* InGaZnO₄ in a low-density amorphous state at 5.24 g/cm³, O atom (bonded to 1 Ga and 2 Zn; 3.15 Å from the defect) at interstitial H (charge -1; as a hydroxyl; nearest metals Zn at 2.4 Å, Zn at 2.5 Å, Zn at 2.6 Å, In at 3.1 Å and Ga at 3.3 Å): r2SCAN meta-GGA (remark: such values missed their lab check; a learned potential made the glass; metals trap two of the electrons, and in HSE06 such forms are almost never as stable as charge +1; includes a lasting rearrangement of the glass; the sign means little, as η is near 1) nuclear quadrupole coupling constant C_Q of ¹⁷O 4.11 MHz, asymmetry ηQ of the quadrupole coupling tensor 0.96